Simulation summary

PBEsol+DMFT gives Cu2Sb-type MnAlGe (at 20 GPa) a largest lasting moment of a d shell in the paramagnet of 1.703 μB and a largest instantaneous moment of a d shell of 2.410 μB.

PBEsol+DMFT predicts that tetragonal ZrTi₂CuCd₂ (space group I4/mmm) has a largest lasting moment of a d shell in the paramagnet of 0.802 μB, a largest instantaneous moment of a d shell of 1.867 μB and a mass enhancement of the quasiparticles of 1.525.

PBEsol+DMFT gives LaTi2In3 (space group P4/mmm) a largest lasting moment of a d shell in the paramagnet of 0.549 μB, a largest instantaneous moment of a d shell of 1.756 μB and a mass enhancement of the quasiparticles of 1.367.

PBEsol+DMFT predicts that tetragonal BaLaTi₂O₅ (space group P4/mmm) has a largest lasting moment of a d shell in the paramagnet of 0.187 μB, a largest instantaneous moment of a d shell of 1.336 μB and a mass enhancement of the quasiparticles of 1.339.